Calculated properties

SnTiAl₂O₆ in P3̄ / HSE06 / calculated minimum vertical gap between the valence and conduction bands 3.41 eV